GLLB-SC gives BaMoO4 (barium molybdate(VI)) (I41/a, No. 88) (at 16 GPa) a m_h* (harmonic average over directions) of 2.655 mₑ.